{"formula": "TaRuBe", "sg": "P-62m", "xc": "DFT (r2SCAN)", "lightness in the CIE L*a*b* color space": 80, "redness (a*)": -1, "b* (CIELAB color)": 3, "CIELAB chroma": 3}
{"formula": "Rb2TlSb2", "sg": "C2/m", "xc": "r²SCAN+rVV10", "n(Rb 4p) per atom summed over filled states": 6.0, "centre of gravity of the occupied Rb 4p states with respect to the Fermi energy [eV]": -12.24, "n(Tl 6s) per atom summed over filled states": 1.7, "centre of gravity of the occupied Tl 6s states with respect to the Fermi energy [eV]": -6.02, "n(Tl 6p) per atom summed over filled states": 1.7, "n(Sb 5s) per atom summed over filled states": 1.7}
{"formula": "ScNbCoRu", "sg": "F-43m", "xc": "DFT (r2SCAN)", "ε_1 at 633 nm": 12, "optical dielectric constant (imaginary part, 633 nm)": 24}
{"formula": "Zr3FeCo8", "sg": "R3m", "xc": "DFT (r2SCAN)", "C11 [GPa]": 284, "C12 [GPa]": 130, "C13 [GPa]": 107, "C33 [GPa]": 302, "C44 [GPa]": 59.7, "C14 [GPa]": -25.0}